| formula | symmetry | case | method | density of states within about 0.2 eV of the Fermi level [states/eV per atom] |
|---|---|---|---|---|
| Pd₂Pt₆Ga | Imm2 | - | r2SCAN | 0.964 |
| Zr₂I₄BrCl | Pm | pressure: 3 GPa | MS0 | 0.168 |
| ScP | P-6m2 | +3% uniaxial strain along [11-20], other dimensions held | mTASK | 0.058 |
| L12 HfPt3 | Pm-3m | - | GW (G0W0 from PBEsol) | 0.048 |